Simulation summary

Q: What does r2SCAN give for In3GaAs4 [P3m1] (remark: doubtful: the cell and its end members may not have kept one structure)?
A: The energy of mixing from InAs and GaAs in the P63mc structure is 25.47 meV/atom.